DFT results

According to r2SCAN+rVV10, InLa₄Te₂Se in P2/m has a G of 27.6 GPa, a modulus of elasticity of 71.3 GPa, a Poisson ratio (ν) of 0.29, a volumetric mass density of 6.35 g/cc, a B of 56.7 GPa and a universal elastic anisotropy (A_U) of 3.2.

At the DFT-r2SCAN level, Ru₃Ni₃Ta₂ in Pmmm shows an elastic constant C11 of 397 GPa, an elastic constant C12 of 182 GPa, an elastic constant C13 of 236 GPa, an elastic constant C22 of 377 GPa, an elastic constant C23 of 211 GPa and an elastic constant C33 of 375 GPa.

According to DFT-r2SCAN, InAc₂SbO₇ in Imma has a magnitude of C_Q(Sb) of 170 MHz and a maximum antimony nuclear quadrupole resonance (NQR) frequency of 50.7 MHz.

According to r2SCAN+U, PuCdPb₂O₆ in C2/m has a Pb 6s orbital occupancy per atom of 1.8, an occupied Pb 6s band center relative to the valence band maximum of -5.38 eV, a Pb 6p orbital occupancy per atom of 0.9, an occupied Pb 6p band center relative to the valence band maximum of -2.64 eV, a Cd 4d orbital occupancy per atom of 9.9 and an occupied Cd 4d band center relative to the valence band maximum of -6.76 eV.

At the DFT-r2SCAN level, SrLiBS₃ in Pnma shows a mean Bader basin volume V_Bader of Li of 3.7 Å³, a mean Bader basin volume V_Bader of Sr of 18.6 Å³, a mean Bader basin volume V_Bader of B of 4.4 Å³ and a mean Bader basin volume V_Bader of S of 31.7 Å³.

At the DFT-r2SCAN level, Au₅Ag₆Pt in Immm shows an ε_2^inter(0.5 eV) of 45, an ε_2^inter(0.75 eV) of 43, an ε_2^inter(1 eV) of 24, an ε_2^inter(1.25 eV) of 12, an ε_2^inter(1.5 eV) of 8.5 and an ε_2^inter(2 eV) of 7.4.

According to DFT-r2SCAN, K2GeO2S in C2/m has an electron effective mass at 15° from the normal to the bc plane of 0.36 mₑ and a conduction-band effective mass normal to that direction of 0.54 mₑ.

At the r2SCAN+rVV10 shifted to the HSE06 gap level, C₁₄H₃₈N₈NiO₁₂ in P1̄ shows a refractive index n at 17° from [100] (λ = 589 nm) of 1.53, a refractive index at 589 nm at 42° to the c axis of 1.71 and a refractive index at 589 nm at 48° to the c axis of 1.78.